Relaxed structures from a DFT study of Mn substituting for Al at the coincidence interface of NiAl(110) with Si-terminated 3C-SiC(111)

They can include metastable forms and reference structures, such as a clean host or a free molecule. Learned potentials proposed many of the starting structures, and made any amorphous part.

A periodic cell (Al59C56MnNi60Si56, net moment 4.7 μB), relaxed in r2SCAN with the first 48 atoms held:
232
Lattice="0 8.0993 0 -14.3177 0 0 -0.8607 0.5559 22.5271" pbc="T T T"
Ni -14.124 4.299 0.047
Ni -2.781 4.528 0.047
Al -9.763 6.338 0.011
Al -7.002 6.496 0.005
Ni -11.021 0.296 0.065
Ni -5.818 0.423 0.099
Ni -11.247 4.211 0.06
Ni -5.642 4.622 0.052
Ni -8.423 0.362 0.175
Si -0.983 2.911 19.941
Si -4.018 3.498 19.939
Si -2.995 0.574 19.981
Si -6.059 1.154 20.046
Si -12.248 2.318 19.992
Si -7.07 4.089 19.998
Si -10.185 4.643 19.998
Si -13.252 5.197 19.985
Si -1.98 5.768 19.963
Si -5.034 6.35 19.972
Si -8.126 6.944 19.963
Si -11.228 7.547 19.997
Si -14.271 8.115 19.969
Si -9.154 1.729 20.083
C -5.705 2.917 20.533
C -12.92 6.954 20.512
C -13.958 1.771 20.632
C -2.678 2.324 20.575
C -11.867 4.051 20.627
C -14.94 4.632 20.563
C -3.672 5.217 20.558
C -6.752 5.821 20.614
C -9.829 6.373 20.64
C -1.64 7.537 20.566
C -7.776 0.564 20.729
C -10.888 1.192 20.685
C -8.787 3.513 20.653
C -4.682 8.102 20.661
Ni -14.864 0.825 22.399
Ni -3.714 1.017 22.411
Al -13.605 2.851 22.443
Al -10.721 2.905 22.385
Al -2.242 3.004 22.447
Ni -9.293 4.966 22.406
Al -13.447 6.874 22.447
Al -7.948 3.015 22.503
Al -5.167 3.062 22.468
Al -2.092 6.977 22.46
Al -5.022 7.127 22.519
Al -1.283 0.363 1.845
Al -12.695 0.315 1.91
Al -4.178 0.407 1.948
Ni -14.185 2.355 1.929
Ni -5.644 2.435 1.943
Ni -2.78 2.415 1.89
Ni -14.108 6.406 1.867
Ni -11.243 6.379 1.932
Ni -2.698 6.454 1.937
Ni -11.272 2.314 1.974
Ni -8.465 2.366 1.979
Al -12.705 4.359 1.98
Al -9.837 4.369 1.989
Al -7.044 4.426 1.996
Al -4.179 4.446 1.993
Al -1.286 4.406 1.959
Ni -8.419 6.44 2.031
Ni -5.596 6.49 2.028
Al -9.846 0.329 2.094
Al -7.034 0.382 2.113
Ni -2.705 0.32 3.914
Ni -14.172 0.355 3.893
Al -1.25 6.422 3.948
Ni -5.562 0.322 4.032
Ni -11.326 0.353 4.017
Al -12.749 2.352 3.981
Al -9.866 2.362 4.043
Al -4.151 2.366 4.005
Al -1.313 2.354 3.961
Ni -14.165 4.377 3.973
Ni -11.302 4.362 3.993
Ni -8.443 4.386 4.013
Ni -5.587 4.409 3.998
Ni -2.711 4.403 3.986
Al -12.729 6.409 3.981
Al -9.887 6.398 4.046
Al -4.131 6.421 3.998
Ni -8.444 0.335 4.111
Al -7.003 2.374 4.052
Al -7.019 6.408 4.063
Al -12.782 0.321 6.002
Al -4.102 0.319 6
Al -1.273 0.319 5.955
Ni -11.337 2.347 6.033
Ni -14.201 2.359 6.002
Al -12.743 4.378 6.011
Al -9.879 4.374 6.047
Al -4.152 4.353 6.006
Al -1.276 4.365 5.982
Ni -14.173 6.375 6.026
Ni -5.561 6.388 6.041
Ni -2.68 6.372 5.997
Al -9.91 0.324 6.059
Al -6.977 0.321 6.067
Ni -8.434 2.321 6.089
Ni -5.549 2.32 6.096
Ni -2.705 2.355 6.08
Al -7.011 4.357 6.054
Ni -11.333 6.407 6.071
Ni -8.458 6.415 6.086
Ni -2.665 0.231 7.985
Ni -14.213 0.335 8.029
Ni -8.433 0.318 8.032
Ni -5.492 0.264 8.041
Ni -11.371 0.361 8.043
Al -12.807 2.351 8.026
Ni -14.212 4.347 8.012
Ni -2.691 4.375 7.967
Al -4.095 6.354 8.021
Al -9.907 2.346 8.075
Al -6.978 2.321 8.133
Al -1.333 2.304 8.127
Ni -5.55 4.337 8.069
Ni -11.344 4.359 8.059
Ni -8.452 4.351 8.101
Al -12.761 6.401 8.095
Al -9.906 6.4 8.103
Al -6.989 6.373 8.068
Al -1.234 6.387 8.083
Al -4.097 2.303 8.154
Al -12.815 0.331 10.039
Al -9.894 0.325 10.046
Al -4.058 0.256 10.037
Ni -11.478 2.347 10.036
Al -4.123 4.326 10.017
Al -1.326 4.318 10.026
Al -12.754 4.384 10.021
Ni -5.456 6.364 10.02
Al -6.973 0.274 10.05
Ni -8.545 2.255 10.09
Ni -14.238 2.418 10.107
Al -9.902 4.388 10.053
Al -7.011 4.377 10.056
Ni -2.634 6.264 10.053
Ni -8.396 6.477 10.069
Mn -1.316 0.291 10.187
Ni -5.554 2.206 10.234
Ni -14.101 6.344 10.239
Ni -11.321 6.53 10.178
Ni -2.833 2.335 10.853
Si -12.201 2.304 12.322
Si -2.056 5.794 12.33
Si -5.127 6.343 12.33
Si -6.083 1.172 12.421
Si -9.136 1.742 12.371
Si -0.937 2.861 12.373
Si -13.297 5.245 12.417
Si -8.163 6.893 12.379
Si -11.202 7.445 12.412
Si -14.248 8.04 12.422
Si -3.029 0.554 12.469
Si -4.098 3.447 12.499
Si -7.148 4.036 12.496
Si -10.205 4.635 12.487
C -7.79 0.56 13.035
C -10.849 1.131 13.011
C -13.904 1.708 13.026
C -2.674 2.31 13.049
C -11.923 4.048 13.046
C -0.677 4.625 13.017
C -3.741 5.208 13.031
C -1.657 7.507 13.045
C -4.736 8.081 13.039
C -5.777 2.885 13.123
C -8.842 3.459 13.108
C -6.79 5.784 13.087
C -9.838 6.356 13.122
C -12.898 6.935 13.114
Si -7.797 0.569 14.944
Si -10.86 1.147 14.929
Si -13.924 1.726 14.931
Si -11.903 4.043 14.948
Si -0.656 4.622 14.922
Si -3.723 5.205 14.932
Si -1.659 7.511 14.946
Si -4.735 8.086 14.941
Si -2.686 2.311 14.957
Si -5.768 2.884 15.001
Si -8.831 3.46 14.989
Si -6.781 5.785 14.962
Si -9.838 6.361 14.986
Si -12.903 6.934 14.98
C -1.317 1.158 15.548
C -2.35 4.055 15.546
C -12.559 0.583 15.574
C -4.387 1.727 15.573
C -7.465 2.304 15.613
C -10.535 2.885 15.589
C -13.603 3.47 15.554
C -5.413 4.635 15.582
C -8.475 5.207 15.602
C -11.54 5.78 15.595
C -14.613 6.36 15.564
C -3.363 6.943 15.556
C -6.43 7.526 15.579
C -9.494 8.11 15.589
Si -1.322 1.16 17.445
Si -13.597 3.477 17.449
Si -2.342 4.06 17.438
Si -12.567 0.584 17.465
Si -4.387 1.732 17.472
Si -7.454 2.309 17.511
Si -10.524 2.889 17.493
Si -5.405 4.635 17.467
Si -8.471 5.203 17.482
Si -11.543 5.78 17.481
Si -14.609 6.363 17.46
Si -3.357 6.946 17.454
Si -6.424 7.53 17.469
Si -9.497 8.114 17.482
C -3.019 0.586 18.081
C -6.087 1.153 18.127
C -12.234 2.323 18.102
C -0.98 2.902 18.054
C -4.032 3.482 18.052
C -7.104 4.062 18.102
C -10.17 4.632 18.109
C -13.24 5.205 18.078
C -1.99 5.797 18.061
C -5.058 6.383 18.081
C -8.129 6.958 18.092
C -11.19 7.535 18.103
C -14.273 8.121 18.069
C -9.156 1.742 18.161

A periodic cell (Al59C56MnNi60Si56, net moment 4.4 μB), relaxed in r2SCAN with the first 48 atoms held:
232
Lattice="0 8.0993 0 -14.3177 0 0 -0.8607 0.5559 22.5271" pbc="T T T"
Ni -14.124 4.299 0.047
Ni -2.781 4.528 0.047
Al -9.763 6.338 0.011
Al -7.002 6.496 0.005
Ni -11.021 0.296 0.065
Ni -5.818 0.423 0.099
Ni -11.247 4.211 0.06
Ni -5.642 4.622 0.052
Ni -8.423 0.362 0.175
Si -0.983 2.911 19.941
Si -4.018 3.498 19.939
Si -2.995 0.574 19.981
Si -6.059 1.154 20.046
Si -12.248 2.318 19.992
Si -7.07 4.089 19.998
Si -10.185 4.643 19.998
Si -13.252 5.197 19.985
Si -1.98 5.768 19.963
Si -5.034 6.35 19.972
Si -8.126 6.944 19.963
Si -11.228 7.547 19.997
Si -14.271 8.115 19.969
Si -9.154 1.729 20.083
C -5.705 2.917 20.533
C -12.92 6.954 20.512
C -13.958 1.771 20.632
C -2.678 2.324 20.575
C -11.867 4.051 20.627
C -14.94 4.632 20.563
C -3.672 5.217 20.558
C -6.752 5.821 20.614
C -9.829 6.373 20.64
C -1.64 7.537 20.566
C -7.776 0.564 20.729
C -10.888 1.192 20.685
C -8.787 3.513 20.653
C -4.682 8.102 20.661
Ni -14.864 0.825 22.399
Ni -3.714 1.017 22.411
Al -13.605 2.851 22.443
Al -10.721 2.905 22.385
Al -2.242 3.004 22.447
Ni -9.293 4.966 22.406
Al -13.447 6.874 22.447
Al -7.948 3.015 22.503
Al -5.167 3.062 22.468
Al -2.092 6.977 22.46
Al -5.022 7.127 22.519
Al -1.288 0.372 1.846
Al -12.703 0.326 1.912
Al -4.185 0.419 1.946
Ni -14.193 2.367 1.931
Ni -5.65 2.448 1.945
Ni -2.785 2.423 1.891
Ni -14.114 6.417 1.867
Ni -11.249 6.391 1.933
Ni -2.703 6.465 1.935
Ni -11.281 2.324 1.975
Ni -8.472 2.379 1.977
Al -12.711 4.372 1.98
Al -9.844 4.382 1.991
Al -7.05 4.438 1.997
Al -1.293 4.418 1.96
Al -4.186 4.458 1.994
Ni -8.426 6.453 2.032
Ni -5.605 6.501 2.024
Al -9.853 0.343 2.094
Al -7.041 0.397 2.11
Ni -2.719 0.345 3.912
Ni -14.19 0.383 3.899
Ni -11.339 0.381 4.017
Ni -5.577 0.351 4.027
Al -12.762 2.379 3.98
Al -9.877 2.391 4.041
Al -4.167 2.393 4.008
Al -1.334 2.38 3.963
Ni -14.182 4.399 3.974
Ni -11.317 4.39 3.994
Ni -8.455 4.415 4.016
Ni -5.597 4.439 4.005
Ni -2.729 4.429 3.986
Al -12.746 6.436 3.981
Al -9.902 6.426 4.045
Al -4.144 6.448 3.994
Al -1.266 6.448 3.951
Ni -8.456 0.363 4.108
Al -7.014 2.402 4.056
Al -7.03 6.436 4.062
Al -12.804 0.366 6.001
Al -4.129 0.357 5.995
Al -1.308 0.364 5.964
Ni -14.222 2.4 5.993
Ni -11.353 2.388 6.032
Al -12.764 4.423 6.009
Al -9.904 4.417 6.046
Al -4.172 4.395 6.015
Al -1.303 4.408 5.978
Ni -14.197 6.424 6.028
Ni -5.572 6.419 6.034
Ni -2.711 6.416 6.002
Al -9.922 0.366 6.054
Al -6.994 0.361 6.061
Ni -8.453 2.363 6.091
Ni -5.562 2.365 6.119
Ni -2.747 2.398 6.091
Al -7.027 4.394 6.06
Ni -11.358 6.456 6.072
Ni -8.477 6.452 6.08
Ni -5.532 0.304 8.023
Ni -2.725 0.295 7.999
Ni -14.254 0.42 8.029
Ni -11.38 0.42 8.025
Ni -8.444 0.366 8.031
Al -12.828 2.413 8.019
Ni -14.237 4.406 8.001
Ni -2.722 4.436 7.973
Al -9.929 2.402 8.078
Al -7.002 2.375 8.138
Al -1.366 2.387 8.093
Ni -11.38 4.423 8.069
Ni -8.49 4.403 8.092
Ni -5.556 4.377 8.082
Al -7.011 6.415 8.052
Al -4.123 6.419 8.054
Al -1.265 6.443 8.068
Al -12.8 6.473 8.1
Al -9.933 6.456 8.097
Al -4.137 2.332 8.217
Al -6.989 0.336 10.034
Al -12.81 0.416 10.018
Al -9.917 0.384 10.044
Ni -11.509 2.415 10.034
Al -7.063 4.446 10.037
Al -4.117 4.391 10.035
Al -1.328 4.403 10.027
Al -12.811 4.473 10.019
Ni -5.513 6.375 10.015
Al -1.374 0.375 10.053
Ni -8.568 2.313 10.099
Ni -14.296 2.462 10.067
Al -9.941 4.456 10.053
Ni -2.627 6.343 10.077
Ni -8.415 6.529 10.052
Mn -4.169 0.318 10.201
Ni -11.352 6.598 10.161
Ni -5.651 2.372 10.327
Ni -14.16 6.533 10.304
Ni -2.689 2.385 10.836
Si -12.182 2.292 12.321
Si -2.042 5.794 12.346
Si -5.1 6.332 12.317
Si -6.061 1.157 12.427
Si -9.122 1.73 12.373
Si -0.914 2.867 12.379
Si -13.276 5.235 12.433
Si -8.151 6.88 12.361
Si -11.187 7.436 12.41
Si -14.246 7.999 12.423
Si -2.978 0.549 12.461
Si -4.067 3.436 12.492
Si -7.126 4.007 12.488
Si -10.185 4.619 12.489
C -7.77 0.546 13.025
C -10.833 1.12 13.014
C -13.891 1.687 13.005
C -0.657 4.622 13.027
C -3.725 5.197 13.036
C -4.706 8.073 13.019
C -2.649 2.304 13.054
C -5.749 2.87 13.121
C -8.82 3.444 13.109
C -11.904 4.034 13.052
C -6.77 5.767 13.065
C -9.822 6.344 13.117
C -12.877 6.923 13.126
C -1.64 7.495 13.077
Si -7.782 0.56 14.938
Si -10.846 1.138 14.929
Si -13.911 1.713 14.922
Si -0.641 4.617 14.929
Si -3.71 5.196 14.935
Si -4.714 8.078 14.936
Si -2.666 2.305 14.958
Si -5.75 2.874 15.002
Si -8.815 3.45 14.989
Si -11.888 4.033 14.951
Si -6.767 5.773 14.95
Si -9.825 6.352 14.981
Si -12.888 6.925 14.987
Si -1.645 7.5 14.958
C -2.337 4.049 15.55
C -12.546 0.576 15.574
C -1.303 1.151 15.552
C -4.37 1.719 15.57
C -7.449 2.294 15.609
C -10.52 2.877 15.59
C -13.591 3.458 15.551
C -5.402 4.626 15.581
C -8.46 5.199 15.598
C -11.525 5.771 15.598
C -14.598 6.351 15.574
C -3.353 6.934 15.56
C -6.414 7.516 15.567
C -9.48 8.102 15.585
Si -1.313 1.156 17.447
Si -13.589 3.47 17.448
Si -2.334 4.056 17.44
Si -12.56 0.58 17.466
Si -4.378 1.726 17.472
Si -7.446 2.303 17.51
Si -10.516 2.884 17.494
Si -5.399 4.63 17.466
Si -8.462 5.199 17.479
Si -11.534 5.775 17.482
Si -14.6 6.358 17.465
Si -3.351 6.941 17.456
Si -6.415 7.524 17.464
Si -9.489 8.109 17.48
C -3.012 0.582 18.081
C -6.08 1.148 18.124
C -12.226 2.319 18.102
C -0.973 2.899 18.055
C -4.026 3.477 18.051
C -7.098 4.057 18.101
C -10.161 4.628 18.109
C -13.233 5.199 18.079
C -1.984 5.794 18.063
C -5.053 6.378 18.081
C -8.121 6.954 18.089
C -11.183 7.531 18.102
C -14.265 8.117 18.071
C -9.149 1.737 18.16

A periodic cell (Al59C56MnNi60Si56, net moment 4.8 μB), relaxed in r2SCAN with the first 48 atoms held:
232
Lattice="0 8.0993 0 -14.3177 0 0 -0.8607 0.5559 22.5271" pbc="T T T"
Ni -14.124 4.299 0.047
Ni -2.781 4.528 0.047
Al -9.763 6.338 0.011
Al -7.002 6.496 0.005
Ni -11.021 0.296 0.065
Ni -5.818 0.423 0.099
Ni -11.247 4.211 0.06
Ni -5.642 4.622 0.052
Ni -8.423 0.362 0.175
Si -0.983 2.911 19.941
Si -4.018 3.498 19.939
Si -2.995 0.574 19.981
Si -6.059 1.154 20.046
Si -12.248 2.318 19.992
Si -7.07 4.089 19.998
Si -10.185 4.643 19.998
Si -13.252 5.197 19.985
Si -1.98 5.768 19.963
Si -5.034 6.35 19.972
Si -8.126 6.944 19.963
Si -11.228 7.547 19.997
Si -14.271 8.115 19.969
Si -9.154 1.729 20.083
C -5.705 2.917 20.533
C -12.92 6.954 20.512
C -13.958 1.771 20.632
C -2.678 2.324 20.575
C -11.867 4.051 20.627
C -14.94 4.632 20.563
C -3.672 5.217 20.558
C -6.752 5.821 20.614
C -9.829 6.373 20.64
C -1.64 7.537 20.566
C -7.776 0.564 20.729
C -10.888 1.192 20.685
C -8.787 3.513 20.653
C -4.682 8.102 20.661
Ni -14.864 0.825 22.399
Ni -3.714 1.017 22.411
Al -13.605 2.851 22.443
Al -10.721 2.905 22.385
Al -2.242 3.004 22.447
Ni -9.293 4.966 22.406
Al -13.447 6.874 22.447
Al -7.948 3.015 22.503
Al -5.167 3.062 22.468
Al -2.092 6.977 22.46
Al -5.022 7.127 22.519
Al -1.28 0.364 1.845
Al -12.693 0.316 1.909
Al -4.178 0.409 1.947
Ni -14.182 2.356 1.927
Ni -5.645 2.437 1.942
Ni -2.779 2.416 1.887
Ni -14.106 6.407 1.869
Ni -11.242 6.383 1.935
Ni -2.696 6.456 1.939
Ni -11.271 2.315 1.972
Ni -8.467 2.37 1.978
Al -12.702 4.361 1.98
Al -9.839 4.372 1.99
Al -7.046 4.428 1.995
Al -4.18 4.448 1.992
Al -1.283 4.408 1.96
Ni -8.422 6.443 2.032
Ni -5.598 6.492 2.027
Al -9.845 0.331 2.095
Al -7.037 0.384 2.112
Ni -2.7 0.326 3.91
Ni -14.167 0.36 3.891
Al -1.244 6.427 3.95
Ni -5.565 0.328 4.029
Ni -11.322 0.356 4.017
Al -12.743 2.358 3.98
Al -9.868 2.368 4.045
Al -7.006 2.38 4.05
Al -4.153 2.372 3.997
Al -1.308 2.36 3.956
Ni -14.157 4.38 3.972
Ni -11.301 4.369 3.997
Ni -8.446 4.393 4.014
Ni -5.59 4.415 3.995
Ni -2.709 4.41 3.984
Al -12.726 6.414 3.986
Al -4.132 6.428 3.995
Ni -8.448 0.341 4.114
Al -9.889 6.404 4.053
Al -7.02 6.415 4.062
Al -12.773 0.333 6.003
Al -4.104 0.328 5.992
Al -1.266 0.331 5.951
Ni -14.186 2.371 5.997
Ni -11.338 2.361 6.038
Al -12.74 4.389 6.022
Al -4.155 4.363 5.997
Al -1.27 4.376 5.973
Ni -14.163 6.391 6.034
Ni -5.56 6.398 6.039
Ni -2.682 6.383 5.994
Al -9.912 0.333 6.066
Al -6.979 0.331 6.068
Ni -8.435 2.329 6.091
Ni -5.55 2.329 6.089
Ni -2.709 2.367 6.057
Al -9.878 4.385 6.054
Al -7.009 4.364 6.053
Ni -11.337 6.415 6.094
Ni -8.452 6.425 6.087
Ni -2.662 0.235 7.973
Ni -8.435 0.327 8.042
Ni -5.49 0.274 8.039
Ni -14.205 0.356 8.026
Ni -14.214 4.358 8.014
Ni -2.7 4.393 7.954
Al -4.097 6.366 8.018
Ni -11.365 0.364 8.051
Al -6.97 2.327 8.135
Al -4.095 2.31 8.139
Al -1.331 2.332 8.073
Al -12.802 2.352 8.058
Al -9.902 2.359 8.072
Ni -5.541 4.345 8.068
Ni -11.347 4.385 8.076
Ni -8.435 4.358 8.099
Al -12.767 6.43 8.133
Al -9.893 6.405 8.106
Al -6.981 6.382 8.069
Al -1.237 6.387 8.057
Al -4.061 0.261 10.036
Al -1.283 0.296 10.047
Ni -11.437 2.39 10.033
Al -4.108 4.329 10.014
Al -1.347 4.328 10.014
Al -12.781 4.375 10.026
Ni -2.623 6.299 10.05
Ni -5.447 6.371 10.022
Al -9.906 0.328 10.053
Al -6.964 0.287 10.054
Ni -8.541 2.258 10.09
Ni -14.321 2.407 10.091
Al -9.882 4.389 10.053
Al -6.996 4.382 10.057
Ni -8.378 6.485 10.069
Mn -12.798 0.345 10.168
Ni -5.517 2.218 10.236
Ni -11.296 6.475 10.176
Ni -14.159 6.347 10.254
Ni -2.755 2.273 10.844
Si -12.193 2.3 12.31
Si -2.061 5.791 12.331
Si -5.129 6.34 12.331
Si -6.086 1.166 12.424
Si -9.136 1.743 12.373
Si -0.94 2.863 12.378
Si -13.301 5.239 12.419
Si -8.165 6.895 12.378
Si -11.205 7.452 12.413
Si -14.273 8.03 12.419
Si -3.03 0.545 12.484
Si -4.098 3.435 12.485
Si -7.151 4.035 12.494
Si -10.209 4.639 12.486
C -7.792 0.559 13.039
C -10.846 1.132 13.018
C -13.907 1.702 13.012
C -2.677 2.305 13.05
C -11.924 4.045 13.046
C -0.68 4.622 13.019
C -3.744 5.199 13.027
C -4.739 8.077 13.044
C -5.778 2.882 13.119
C -8.844 3.461 13.108
C -6.793 5.783 13.088
C -9.842 6.36 13.12
C -12.905 6.934 13.109
C -1.665 7.499 13.059
Si -7.798 0.568 14.945
Si -10.859 1.146 14.932
Si -13.925 1.721 14.926
Si -11.904 4.041 14.947
Si -0.657 4.619 14.924
Si -3.726 5.2 14.931
Si -4.737 8.082 14.944
Si -2.686 2.306 14.957
Si -5.768 2.881 14.999
Si -8.832 3.461 14.988
Si -6.783 5.783 14.962
Si -9.84 6.362 14.985
Si -12.905 6.933 14.98
Si -1.662 7.503 14.95
C -1.317 1.153 15.548
C -2.351 4.051 15.546
C -12.56 0.581 15.573
C -4.388 1.725 15.574
C -7.466 2.303 15.611
C -10.535 2.885 15.59
C -13.604 3.465 15.551
C -5.415 4.632 15.582
C -8.478 5.207 15.602
C -11.542 5.779 15.594
C -14.613 6.356 15.566
C -3.366 6.938 15.559
C -6.432 7.524 15.581
C -9.495 8.109 15.591
Si -1.322 1.158 17.445
Si -13.597 3.474 17.448
Si -2.343 4.058 17.438
Si -12.568 0.583 17.465
Si -4.388 1.73 17.473
Si -7.455 2.309 17.511
Si -10.525 2.889 17.494
Si -5.406 4.633 17.466
Si -8.472 5.203 17.482
Si -11.544 5.78 17.481
Si -14.609 6.361 17.461
Si -3.359 6.943 17.455
Si -6.425 7.529 17.471
Si -9.497 8.114 17.483
C -3.02 0.585 18.08
C -6.088 1.152 18.127
C -12.234 2.321 18.101
C -0.98 2.9 18.053
C -4.033 3.481 18.052
C -7.105 4.062 18.102
C -10.17 4.632 18.108
C -13.241 5.203 18.077
C -1.991 5.795 18.061
C -5.059 6.381 18.082
C -8.129 6.958 18.093
C -11.191 7.534 18.102
C -14.273 8.119 18.07
C -9.157 1.741 18.161

A periodic cell (Al59C56MnNi60Si56, net moment 4.6 μB), relaxed in r2SCAN with the first 48 atoms held:
232
Lattice="0 8.0993 0 -14.3177 0 0 -0.8607 0.5559 22.5271" pbc="T T T"
Ni -14.124 4.299 0.047
Ni -2.781 4.528 0.047
Al -9.763 6.338 0.011
Al -7.002 6.496 0.005
Ni -11.021 0.296 0.065
Ni -5.818 0.423 0.099
Ni -11.247 4.211 0.06
Ni -5.642 4.622 0.052
Ni -8.423 0.362 0.175
Si -0.983 2.911 19.941
Si -4.018 3.498 19.939
Si -2.995 0.574 19.981
Si -6.059 1.154 20.046
Si -12.248 2.318 19.992
Si -7.07 4.089 19.998
Si -10.185 4.643 19.998
Si -13.252 5.197 19.985
Si -1.98 5.768 19.963
Si -5.034 6.35 19.972
Si -8.126 6.944 19.963
Si -11.228 7.547 19.997
Si -14.271 8.115 19.969
Si -9.154 1.729 20.083
C -5.705 2.917 20.533
C -12.92 6.954 20.512
C -13.958 1.771 20.632
C -2.678 2.324 20.575
C -11.867 4.051 20.627
C -14.94 4.632 20.563
C -3.672 5.217 20.558
C -6.752 5.821 20.614
C -9.829 6.373 20.64
C -1.64 7.537 20.566
C -7.776 0.564 20.729
C -10.888 1.192 20.685
C -8.787 3.513 20.653
C -4.682 8.102 20.661
Ni -14.864 0.825 22.399
Ni -3.714 1.017 22.411
Al -13.605 2.851 22.443
Al -10.721 2.905 22.385
Al -2.242 3.004 22.447
Ni -9.293 4.966 22.406
Al -13.447 6.874 22.447
Al -7.948 3.015 22.503
Al -5.167 3.062 22.468
Al -2.092 6.977 22.46
Al -5.022 7.127 22.519
Al -1.276 0.374 1.845
Al -12.692 0.327 1.911
Al -4.173 0.42 1.945
Ni -14.181 2.367 1.931
Ni -5.638 2.448 1.943
Ni -2.774 2.424 1.891
Ni -14.104 6.417 1.865
Ni -11.239 6.393 1.934
Ni -2.693 6.467 1.935
Ni -11.268 2.326 1.974
Ni -8.461 2.382 1.976
Al -12.7 4.373 1.98
Al -9.832 4.384 1.99
Al -7.037 4.439 1.999
Al -1.283 4.42 1.961
Al -4.173 4.459 1.996
Ni -8.414 6.455 2.032
Ni -5.591 6.501 2.025
Al -9.841 0.345 2.092
Al -7.029 0.398 2.11
Ni -14.164 0.388 3.899
Ni -2.695 0.354 3.908
Al -1.241 6.454 3.947
Ni -11.313 0.385 4.014
Ni -5.551 0.355 4.023
Al -12.738 2.385 3.982
Al -9.852 2.396 4.04
Al -4.141 2.399 4.008
Al -1.307 2.387 3.963
Ni -14.156 4.405 3.973
Ni -11.293 4.395 3.995
Ni -8.432 4.421 4.018
Ni -5.573 4.443 4.006
Ni -2.702 4.437 3.993
Al -12.722 6.441 3.981
Al -9.877 6.43 4.045
Al -4.119 6.454 3.997
Ni -8.431 0.367 4.105
Al -6.991 2.407 4.051
Al -7.006 6.44 4.061
Al -12.762 0.375 5.996
Al -9.882 0.375 6.049
Al -4.094 0.368 5.993
Al -1.263 0.372 5.955
Ni -14.188 2.41 6.001
Ni -11.312 2.398 6.029
Al -12.728 4.433 6.009
Al -4.132 4.401 6.014
Al -1.263 4.417 5.981
Ni -14.162 6.442 6.03
Ni -5.543 6.434 6.039
Ni -2.665 6.426 6.004
Al -6.961 0.371 6.059
Ni -8.414 2.373 6.091
Ni -5.534 2.376 6.103
Ni -2.693 2.402 6.091
Al -9.866 4.424 6.051
Al -6.991 4.404 6.062
Ni -11.318 6.463 6.07
Ni -8.438 6.459 6.081
Ni -5.49 0.322 8.034
Ni -2.653 0.293 7.978
Ni -14.196 0.422 8.015
Ni -11.321 0.427 8.015
Ni -8.406 0.376 8.03
Al -12.773 2.417 8.015
Ni -14.183 4.409 7.991
Ni -2.672 4.443 7.978
Al -4.081 6.419 8.021
Al -9.878 2.416 8.082
Al -6.957 2.385 8.144
Al -1.315 2.415 8.136
Ni -11.339 4.433 8.071
Ni -8.434 4.415 8.104
Ni -5.512 4.395 8.087
Al -6.968 6.427 8.064
Al -1.211 6.425 8.104
Al -12.752 6.478 8.096
Al -9.886 6.46 8.096
Al -4.085 2.362 8.16
Al -6.952 0.341 10.05
Al -4.08 0.32 10.037
Al -12.731 0.407 10.007
Al -9.862 0.391 10.042
Al -1.284 0.377 10.035
Ni -11.451 2.421 10.034
Al -4.048 4.39 10.036
Al -12.778 4.476 10.01
Ni -5.445 6.415 10.02
Ni -8.516 2.329 10.116
Ni -14.183 2.406 10.07
Al -6.987 4.446 10.058
Al -9.89 4.464 10.054
Ni -2.643 6.411 10.053
Ni -8.377 6.537 10.057
Mn -1.261 4.409 10.177
Ni -11.3 6.596 10.161
Ni -5.514 2.294 10.27
Ni -14.105 6.554 10.305
Ni -2.766 2.278 10.864
Si -12.21 2.29 12.314
Si -2.09 5.795 12.332
Si -5.141 6.338 12.332
Si -6.094 1.159 12.434
Si -9.146 1.732 12.382
Si -0.951 2.846 12.368
Si -13.31 5.233 12.419
Si -8.177 6.888 12.372
Si -11.213 7.437 12.409
Si -14.279 7.997 12.417
Si -3.04 0.537 12.488
Si -4.111 3.434 12.486
Si -7.162 4.02 12.493
Si -10.214 4.622 12.486
C -7.801 0.55 13.041
C -10.861 1.121 13.012
C -13.92 1.681 13.001
C -11.935 4.034 13.041
C -0.694 4.615 13.001
C -3.762 5.197 13.035
C -4.749 8.071 13.049
C -2.69 2.298 13.051
C -5.789 2.875 13.124
C -8.853 3.449 13.113
C -6.804 5.773 13.081
C -9.85 6.346 13.12
C -12.907 6.919 13.119
C -1.678 7.492 13.07
Si -7.806 0.56 14.947
Si -10.869 1.138 14.929
Si -13.935 1.71 14.918
Si -11.913 4.033 14.944
Si -0.669 4.613 14.918
Si -3.737 5.197 14.934
Si -4.745 8.077 14.948
Si -2.695 2.3 14.956
Si -5.776 2.875 15.003
Si -8.84 3.452 14.992
Si -6.792 5.775 14.96
Si -9.848 6.353 14.983
Si -12.912 6.922 14.982
Si -1.673 7.497 14.954
C -1.326 1.148 15.548
C -13.615 3.457 15.543
C -2.36 4.047 15.543
C -12.569 0.573 15.571
C -4.395 1.72 15.576
C -7.473 2.296 15.614
C -10.544 2.877 15.589
C -5.424 4.626 15.584
C -8.484 5.199 15.602
C -11.549 5.77 15.595
C -14.622 6.348 15.566
C -3.376 6.933 15.564
C -6.44 7.517 15.581
C -9.504 8.102 15.59
Si -1.327 1.155 17.445
Si -13.603 3.47 17.444
Si -2.347 4.055 17.437
Si -12.573 0.578 17.464
Si -4.392 1.727 17.474
Si -7.459 2.304 17.512
Si -10.53 2.884 17.493
Si -5.411 4.63 17.468
Si -8.476 5.199 17.482
Si -11.548 5.774 17.481
Si -14.614 6.356 17.46
Si -3.364 6.94 17.457
Si -6.43 7.524 17.471
Si -9.503 8.109 17.482
C -3.023 0.582 18.081
C -6.092 1.148 18.127
C -12.239 2.318 18.1
C -0.985 2.898 18.053
C -4.037 3.478 18.052
C -7.11 4.058 18.103
C -10.174 4.628 18.109
C -13.245 5.198 18.076
C -1.995 5.792 18.062
C -5.064 6.378 18.083
C -8.134 6.954 18.093
C -11.196 7.53 18.102
C -14.277 8.115 18.069
C -9.162 1.737 18.16
